Calculated properties

Ag on Hf's site in amorphous Hf41Si11N48, mean over sites
functional: RPBE on r2SCAN geometries
remark: not checked against measurements; a learned potential made the glass; some hops end in hardly any well; some hops differ from the host atom's; sites were chosen for an easy hop of the host's atom
vacancy-assisted diffusion activation energy measured from the Hf self-diffusion value (difference of migration barriers, less the binding to the vacancy): -1.00 eV